DFT results

With DFT (r2SCAN), we obtain for Na on the Ca site (NaCa) in BaCaMg (C2/m, #12) (1/12 substitution) a density of states within about 0.4 eV of the Fermi level of 1.134 states/eV per atom.
With DFT-PBEsol, we obtain for Sc3FeAg2 (Cmmm, #65) a density of states within about 0.4 eV of the Fermi level of 0.776 states/eV per atom.
With hybrid DFT (HSE06), we obtain for a neutral Ca antisite on the Pt site (CaPt) (site 1 of 2) in CaPt2 (P63/mmc, #194) (36-atom simulation cell) a density of states within about 0.4 eV of the Fermi level of 0.370 states/eV per atom.
With r2SCAN+SOC, we obtain for SrMg6In2 (P4/mmm) a density of states within about 0.4 eV of the Fermi level of 0.383 states/eV per atom.
Calculations on a neutral Ge vacancy (next to 3 Si and 1 Sn) in SnSi2Ge3 (P21) (24-atom cell) with hybrid DFT (HSE06) yield a density of states within about 0.4 eV of the Fermi level of 0.149 states/eV per atom.
Calculations on Ir substituting for Rh in YRhPdIn (F-43m) (1 in 8) with DFT-PBEsol yield a density of states within about 0.4 eV of the Fermi level of 0.600 states/eV per atom.
With HSEsol, we obtain for Bi on the Sn site (BiSn) in Y3RhPd2Sn3 (P31m, #157) (1/9 substitution) a density of states within about 0.4 eV of the Fermi level of 0.275 states/eV per atom.
Calculations on V2MoFe (Fm-3m, #225) with DFT-PBEsol yield a density of states within about 0.4 eV of the Fermi level of 0.771 states/eV per atom.
Calculations on As substituting for Sb in Zr6IrSb2 (P-62m) (25% As) with DFT-PBEsol yield a density of states within about 0.4 eV of the Fermi level of 0.797 states/eV per atom.
Calculations on Pd3Cu13 (Amm2, #38) with optB88-vdW yield a density of states within about 0.4 eV of the Fermi level of 0.299 states/eV per atom.
With HSEsol, we obtain for a neutral S vacancy (VS) (next to 4 Ni) in CoNi5S8 (I-4m2, #119) (28-atom simulation cell) a density of states within about 0.4 eV of the Fermi level of 0.298 states/eV per atom.
With MS0, we obtain for Ni on the Co site (NiCo) in inverse Heusler Fe2CoSi (F-43m, #216) (1/8 substitution) a density of states within about 0.4 eV of the Fermi level of 0.308 states/eV per atom, a spin polarisation near the Fermi level of 72.32 %, a net spin moment of the cell of 41 μB and a largest spin moment on one atom of 2.709 μB.
Calculations on CrIn2Se4 (Imma, #74) with hybrid DFT (HSE06) yield a density of states within about 0.4 eV of the Fermi level of 0.198 states/eV per atom, a spin polarisation near the Fermi level of 18.28 % and a largest spin moment on one atom of 3.444 μB.
Calculations on MoAl5 (R-3c, #167) with OFR2 yield a density of states within about 0.4 eV of the Fermi level of 0.273 states/eV per atom.
Calculations on Pb on the Hf site (PbHf) (site 1 of 2) in Hf2TaNb3N6 (P3m1, #156) (1/8 substitution) with DFT-PBEsol (remark: doubtful: the average over energy may be far from the value at the Fermi level itself, and can even change the other way) yield a density of states within about 0.4 eV of the Fermi level of 0.295 states/eV per atom.
With DFT-PBEsol, we obtain for Hg substituting for In in Nb3In (P4/mmm) (1 in 8) a density of states within about 0.4 eV of the Fermi level of 0.659 states/eV per atom.
With HSE12s, we obtain for Fe2CoPt3 (P4/mmm, #123) a density of states within about 0.4 eV of the Fermi level of 0.343 states/eV per atom, a spin polarisation near the Fermi level of -36.95 % and a largest spin moment on one atom of 3.542 μB.
Calculations on Au on the Ir site (AuIr) (next to 8 Ir and 4 Ru) in RuIr3 (P4/mmm, #123) (1/24 substitution) with DFT-PBEsol yield a density of states within about 0.4 eV of the Fermi level of 0.918 states/eV per atom.
Calculations on La2Ir5B4 (Fmmm, #69) with vdW-DF3-opt2 yield a density of states within about 0.4 eV of the Fermi level of 0.284 states/eV per atom.
Calculations on Ni on the Co site (NiCo) in Co2AlSi2 (P-3m1, #164) (1/18 substitution) with DFT (r2SCAN) yield a density of states within about 0.4 eV of the Fermi level of 0.292 states/eV per atom.
With r2SCAN+SOC, we obtain for Br substituting for Cl in Cs2NbClI5 (I4mm) (1 in 4) a density of states within about 0.4 eV of the Fermi level of 0.747 states/eV per atom.
With r2SCAN+D3(BJ), we obtain for Cd on the Sn site (CdSn) (site 2 of 5) in Y2Rh3Sn5 (Cmc21, #36) (10% Cd substitution) a density of states within about 0.4 eV of the Fermi level of 0.468 states/eV per atom.
With hybrid DFT (HSE06), we obtain for Mn on the Mo site (MnMo) in ordered W0.5Mo0.5Si (P4mm, #99) (1/8 substitution) a density of states within about 0.4 eV of the Fermi level of 0.272 states/eV per atom.
With r2SCAN+D3(BJ)-ATM, we obtain for the neutral N self-interstitial (N_i) in Hf2InN (R3m, #160) (28-atom simulation cell) a density of states within about 0.4 eV of the Fermi level of 0.362 states/eV per atom.